Q: What does r2SCAN+rVV10 give for one N2 molecule in silicon-rich hydrogenated amorphous silicon nitride (SiN:H) with 13% H (modelled as Si52N56H16) (at one cell's lowest site, centred 2.54 Å from the nearest atom of the undisturbed glass, closest contact N to H 2.44 Å, at rest) (remark: the glass is a bond-switching model; for the intact gas, which may also react with the glass)?
A: The QTAIM charge of the molecule is -0.06 e, the molecular bond distance d_mol is 1.113 angstrom, the Δr_max of the host atoms is 0.10 angstrom and the glass deformation energy E_def is 0.02 eV.

Task: estimate the hybrid DFT (HSE06) result for Tc at the Si position (Tc_Si) in β-silicon nitride (space group P63/m) (charge +2, spin 1/2, about Cs symmetry).
Answer: spin population summed over all N atoms 0.26 electrons, spin population summed over all Si atoms 0.06 electrons and spin population summed over all Tc atoms 0.69 electrons

Q: What does PBEsol on r2SCAN geometries give for K diffusion by exchange with a vacancy in titanium diboride (space group P6/mmm) (on Ti's site, paired with a vacancy of Ti) (remark: the same calculation in r2SCAN missed its lab check; may not be converged with the cell's size)?
A: The activation energy of diffusion at a fixed vacancy concentration is 5.42 eV.

Task: estimate the LDA on r2SCAN+rVV10 geometries result for a free-standing (001) film of 6 cation layers cut from antipolar orthorhombic (Pbca) Hf0.5Zr0.5O2 (indexed on a 10.0 × 5.2 × 5.1 Å cell, Hf and Zr in alternate planes, bare, doped with 1 Ti for Hf per 53 Å² cell, dopants in the outermost cation layer) (remark: the same calculation in r2SCAN+rVV10 missed its lab check).
Answer: segregation energy relative to the slab center (negative = favorable) -1.019 eV per Ti